Computed values

Task: estimate the r²SCAN with a full core hole result for an O atom (neighbours Ga at 1.97 Å (which has 5 O), In at 2.07 Å (5 O), In at 2.08 Å (5 O)) in amorphous InGaZnO4 (defect-free, quenched sample 2, 1 eV broadening, energy scale calibrated to ZnO's measured peak) (remark: such values missed their lab check; a learned potential made the glass).
Answer: O K-edge absorption onset at a cross section of 0.25 Mb 531.34 eV, spectral centroid E_c of the oxygen K-edge absorption in the range 528 to 548 eV 538.61 eV, photon energy of the 1st of 3 absorption maxima at the oxygen K edge 532.9 eV, energy of the 2nd of 3 peaks in the O K-edge XANES 540.5 eV and hν at O K-edge XAS peak 3 of 3 546.4 eV